Simulation summary

| Formula | Functional | Remark | Separation work [J/m2] |
|---|---|---|---|
| P63/mmc Ti3Al(20-21) on Fm-3m Li3Sb(110) | r2SCAN+rVV10 | this method failed a lab check: work of separation | 2.08 |